DFT results

Task: estimate the r2SCAN meta-GGA result for La₁₆Ir₁₆Si₈S (P1, triclinic) (non-spin-polarized).
Answer: volume 22 A^3/atom

Q: What does HSE06 hybrid DFT give for MgSc2Te4 (C2/m)?
A: The formation enthalpy is -1.3 eV per atom.

Q: What does a search for surface states (r2SCAN+rVV10) give for AgAlTe2 (I-42d) (face: (1 0 2))?
A: The calculated part of the energy gap Eg taken up by surface states is 0.30 eV, the calculated energy by which filled surface states extend into the bandgap is 0.05 eV and the calculated extent of unoccupied surface states into the band gap is 0.25 eV.

Task: estimate the r2SCAN meta-GGA result for the (101̄1) facet of palladium platinum aluminum silicide (Pd₃PtAl₃Si) (R3, rhombohedral).
Answer: surface energy σ 1.4 J m⁻²